According to r2SCAN, H interstitial in a TiN(001)/monoclinic ZrO2(010)/TiN(001) stack containing 5.5 additional O per nm² (2.0 Å from the electrode's outer plane at interface 1, 9.2×10¹³ per cm²) (remark: one site in one model) has a number of electrons transferred from the defect to the electrode (Bader) of 0.38, a closest-neighbor bond length of the H atom, to O of 0.970 Å and a Bader charge on H of 0.59 e.
At the r2SCAN+rVV10 level, P42/nmc-phase ZrO2 (tetragonal) (clamped to the polar phase's (011) plane at +1% biaxial strain, in its own lowest orientation) shows an effective coordination of Zr atoms of 6.2, an average length of bonds to Zr of 2.143 Å, an effective coordination of O atoms of 3.1 and an average length of bonds to O of 2.143 Å.